Simulation summary

* La2GeTe [R-3m]: r²SCAN+rVV10 solar absorptance of an opaque sample 63 %, visible transmittance T_vis at a film thickness of 10 nm 45 %, hyperbolic window width 0.00 eV, mean imaginary part of the interband dielectric function from 800 to 2500 nm 13
* Zn5Co2La [Immm]: r²SCAN mean net atomic charge of La from Bader analysis 1.43 e, mean net atomic charge of Co from Bader analysis -0.48 e, mean net atomic charge of Zn from Bader analysis -0.09 e